When Mo at an interstitial site in 4H-silicon carbide (polytype 4H, defect charge +2, total spin 1, point group close to Cs) is calculated with DD-PBE0 on HSE06 geometries (remark: the ground state is unsure), the total carbon spin population is 0.70 electrons, the total molybdenum spin population is 1.04 electrons and the total silicon spin population is 0.27 electrons.